Calculated properties

| compound | space group | system | theory | remark | result |
|---|---|---|---|---|---|
| TlIn<sub>4</sub>I<sub>5</sub> | C2/m | Cd<sub>In</sub> (site 2 of 2), 1 in 12 | HSE06 | doubtful | theoretical widest gap near the Fermi level 0.777 eV |
| Ba<sub>3</sub>SSe<sub>2</sub> | C2/c | - | PBEsol | - | theoretical widest gap near the Fermi level 1.869 eV; theoretical gap between filled and empty levels 1.869 eV |